Q: What does DFT-r2SCAN give for wurtzite MgSe (space group No. 186) (+1.2% (10-10) biaxial strain)?
A: The energy relative to the unstrained structure is 1.689 meV atom⁻¹ and the mean in-plane stress (negative in compression) is 0.880 GPa.

Task: estimate the PET-MAD-S 1.6 (machine-learned potential) result for GaAl2BN4 (space group I-4).
Answer: lowest zone-center optical phonon frequency (negative if imaginary) 289.3 cm-1

Q: What does r²SCAN+rVV10 give for ilmenite-type CaSnO3 (remark: doubtful: it includes the strain energy of another functional's geometry)?
A: The ΔH_f is -2.62 eV per atom.

Q: What does HSE12s give for MoRu2IrAl2 (space group I4mm)?
A: The DOS within ~0.4 eV of E_F is 0.344 states/eV per atom.

Q: What does optB86b-vdW give for FePt4 (space group No. 12)?
A: The calculated electronic band gap is 0.00 eV.

Task: estimate the sX-LDA result for ScInN2 (space group No. 115) (+1.5% uniaxial deformation along [001]).
Answer: calculated E_g (direct) 2.416 eV

Task: estimate the DFT (LDA) result for Zr2W2C3 (space group No. 44) (remark: doubtful: it includes the strain energy of another functional's geometry).
Answer: ΔH_f -0.39 eV per atom

Task: estimate the DFT-PBEsol result for Sr3Ti2ZrO9 (space group No. 164).
Answer: compression modulus 176 GPa